Simulation summary

Compound; Symmetry; System; observed; Theory; Remark; Result
ZnNi2O4; Fd-3m; -1% biaxial strain in the (111) plane; -; GGA-PBEsol; -; volume 9.6 Å³/atom
CsScF4; I-4m2; -; -; GGA-PBEsol; doubtful; computed band gap 6.60 eV
trigonal Se1 Te1 Zn2; No. 156; under uniaxial strain of +3% in the [0001] direction, other dimensions fixed; -; SevenNet-l3i5 (machine-learned potential); -; lowest optical phonon at the zone centre (negative if imaginary) 49.95 cm⁻¹
NiAs-type CrSb; -; -; ordered moment 2.7 μB (hexagonal, for Cr, neutron diffraction); r²SCAN; -; "density of states within about 0.2 eV of the Fermi level 0.398 states/eV per atom; mean Fermi velocity 5.410 10⁵ m/s; spin polarisation near the Fermi level 52.53 %; largest spin moment on one atom 3.157 μB"